Simulation summary

Q: What does r2SCAN+rVV10 and r2SCAN give for In2SeS2 (I41md) (remark: signs depend on the cell's orientation)?
A: The piezoelectric stress coefficient e15 is -0.16 C/m², the piezoelectric stress coefficient e31 is -0.18 C/m² and the piezoelectric stress coefficient e33 is 0.15 C/m².

Q: What does r2SCAN+rVV10 and r2SCAN give for CuAuAl2Te4 (I-4, No. 82) (remark: signs depend on the cell's orientation)?
A: The piezoelectric stress coefficient e14 is -0.07 C/m², the piezoelectric stress coefficient e15 is 0.04 C/m², the piezoelectric stress coefficient e31 is 0.02 C/m² and the piezoelectric stress coefficient e36 is 0.03 C/m².